Simulation summary

Si_2O≡Si dangling bond near the Si(001)/HfO2 interface, 0.6 Å into the Si from interface 2, the lower (001) face of Si against HfO2, total charge 0, reaction: among the atoms of Si• + HF, a step that breaks Hf-F and O-Hf and forms Si-F; r2SCAN + transition-state theory with a kT/h prefactor (remark: one path at one site in one model; a more direct path may be much lower; the reactants have a lower arrangement; not checked against measurements); log10(forward rate / 1 s⁻¹) at 125 °C: 6.2; log10(forward rate / 1 s⁻¹) at 400 °C: 9.2